Calculated properties

Task: estimate the DFT-PBEsol result for BaPbZrNbO6 (P4/nmm).
Answer: formation energy -2.72 eV per atom